DFT results

* MnPd2Sn (Fm-3m): PBEsol bulk modulus 153 GPa
* Ag7Al (Fmmm): r2SCAN unit-cell parameter a 5.788 Å, b 8.155 Å, unit-cell edge length c 11.51 Å, density 9.558 g/cm³, average nearest-neighbor distance ⟨dNN⟩ 2.830 Å, shortest center-to-vertex distance in the Al coordination polyhedron 2.811 Å
* MnFeZn4 (Immm): PBEsol total magnetic moment per atom 0.86 μ_B/atom
* BiAuF6 (#225): MACE-MPA-0 (machine-learned potential) bulk modulus 64 GPa
* La6O6SeS2 (#162): r2SCAN bulk modulus 102 GPa
* Mg2AgGaSeS3 (Cm): LDA calculated E_gap 1.72 eV
* ordered GaP0.5As0.5 (#166): SCAN+rVV10 heat of formation -0.25 eV/atom
* LaCoGe3 (#107), +2% biaxial strain in the (001) plane: r2SCAN-L electronic DOS in a window of about ±0.2 eV centered on the Fermi energy 0.418 states/eV per atom